DFT results

According to MACE-MPA-0 (machine-learned potential), Al2FeO6Ru (space group R3, no. 146) has a single-crystal elastic constant C44 of 63.98 GPa.
According to LDA, Fe3NiB2 (space group Fmm2) (+2% biaxial strain in the (001) plane) has a cell parameter a of 4.174 Å, a lattice constant b of 7.068 Å, a cell parameter along the c axis of 6.900 Å, a calculated density of 8.087 g/cm3, a mean nearest-neighbour distance of 2.107 Å and a minimum first-shell distance around Fe of 2.104 Å.